compound & space group & system & functional & remark & result \\
\hline
NbW2MoSi8 & Cmmm, orthorhombic & - & PBEsol & - & E_f -0.52 eV atom⁻¹ \\
La2AuAl7 & P-4m2, tetragonal & at the lattice parameters of Sr2AuAl7 & HSE06 & - & theoretical band gap 0.00 eV \\
AuNi2Si & I4/mcm, tetragonal & - & SCAN & - & DOS within ~0.4 eV of EF 0.507 states/eV per atom \\
Ga3In2Bi3Sb2 & C2, monoclinic & - & r2SCAN+SOC & doubtful: it includes the strain energy of another functional's geometry & E_f -0.10 eV atom⁻¹ \\
Sc2ZrPdPt2 & C2/c, monoclinic & (001) plane strained biaxially by +1% & MS-PBEl & - & theoretical band gap 0.00 eV \\
Ba4H4At3Br & I4mm, tetragonal & - & PBEsol & - & min. optical phonon freq. at Γ (imag. as negative) 47.07 cm^-1; mean electronic dielectric constant ε∞ 5.024; long-wavelength refractive index n∞ averaged over polarisation directions 2.241; ne − no 0.012 \\
Pb2CaSnTe4 & P2/m & - & PBEsol & - & Debye temperature from elastic wave velocities 197.3 K \\
Li3PTeSe3 & Cm & +1.5% biaxial strain in the (100) plane, other dimensions held & PBEsol & - & theoretical minimum vertical band gap 1.747 eV \\